* AlAg2AsS4 (space group P1), biaxially strained by +1.6% in the (001) plane: HISS (remark: doubtful: the cells may differ in a second way, such as a distortion that only some of them made, so their differences needn't come from the stated change) calculated band gap 3.03 eV
* ordered Ta0.5Nb0.5 (space group P21/m): optB86b-vdW density of states within about 0.2 eV of the Fermi level 1.405 states/eV per atom, mean Fermi velocity 4.125 10⁵ m/s